Task: estimate the PBEsol ΔSCF on r2SCAN+rVV10 geometries result for a C atom (in C2F3O2; bonded to 3 F and C) of reacted CF3COOH (split into C2F3O2 (on Hf) and H (on O)) on bare monoclinic HfO2(-111) (coverage 0.76 per nm²) (remark: not checked against measurements; other products may be lower).
Answer: core-level C 1s binding-energy shift (relative to C bonded to 3 F and C in gaseous CF3COOH) -1.62 eV

Task: estimate the r2SCAN ΔSCF on r2SCAN+rVV10 geometries result for a C atom (in a molecule with no bond to the surface; bonded to 2 H and 2 C; one of 5 alike) of intact adsorbed (1,5-cyclooctadiene)(ethylcyclopentadienyl)iridium on SiO$_2$(101) (α-cristobalite, single SiOH: 4.9 nm⁻²) (adsorbed at a surface density of 0.61 × 10¹⁴ per cm²) (remark: not checked against measurements).
Answer: core-level C 1s binding-energy shift (relative to C bonded to 2 H and 2 C in gaseous Ir(EtCp)(cod), a mean over 5 such atoms) 0.03 eV, initial-state part of the C 1s shift (relative to C bonded to 2 H and 2 C in gaseous Ir(EtCp)(cod), a mean over 5 such atoms) 0.51 eV and final-state (screening) part of the C 1s shift (relative to C bonded to 2 H and 2 C in gaseous Ir(EtCp)(cod), a mean over 5 such atoms) -0.48 eV

Q: What does PBEsol ΔSCF on r2SCAN+rVV10 geometries give for a C atom (in C12H9Co2O6; bonded to C and 2 Co, and to Si of the surface) of reacted dicobalt hexacarbonyl tert-butylacetylene (split into C12H9Co2O6 (on N and Si) and H (on N)) on clean β-Si$_3$N$_4$(0001) surface (adsorbed at a surface density of 0.67 × 10¹⁴ per cm²) (remark: not checked against measurements; the surface is metastable, as it has a lower form; other products may be lower)?
A: The core-level C 1s binding-energy shift (relative to C bonded to H, C and 2 Co in gaseous CCTBA) is -1.25 eV.

Task: estimate the PBEsol ΔSCF on r2SCAN+rVV10 geometries result for a C atom (bonded to O and 3 C; one of 4 alike) of intact adsorbed Hf(OtBu)4 on amorphous Al2O3 with 7.2 OH per nm² (coverage 0.45 per nm²) (remark: not checked against measurements; one small patch, and a learned potential made the glass; the surface is metastable, as it has a lower form; partly dissociated, with a bond stretched by over 18%; a bond of the surface opens).
Answer: core-level C 1s binding-energy shift (relative to C bonded to O and 3 C in gaseous Hf(OtBu)4) -0.41 eV

Task: estimate the PBEsol ΔSCF on r2SCAN+rVV10 geometries result for a C atom (in C3H9Si; bonded to 3 H and Si) of the adsorbed product of the step SiMe3(NMe2) → SiMe3* + NMe2* on Ru(0001) (clean surface) (adsorbed at a surface density of 0.99 × 10¹⁴ per cm²) (remark: not checked against measurements; the product may have lower forms).
Answer: core-level C 1s binding-energy shift (relative to C bonded to 3 H and Si in gaseous SiMe3(NMe2), after adding the adsorbate-free surface's work function) -0.85 eV